Simulation summary

With PBEsol on rescaled r²SCAN geometries, we obtain for cleavage through a sheet of interstitial F in the (111) plane of Ir (Fm-3m) (3.91 F per nm² or 1 per 4 primitive cells of the plane, neutral cell, cut between atomic planes 2.22 Å apart) (remark: not checked against measurements; may be of another magnetic state) a change in the work of rigid separation from the pure host value, per fluorine atom of -5.07 eV, a critical stress σc for rigid cleavage, estimated at the r²SCAN peak-stress opening of 17.7 GPa and an estimated change in peak cohesive stress (σ_max − σ_max,pure)/σ_max,pure at the r2SCAN peak-traction opening of -60.5 %.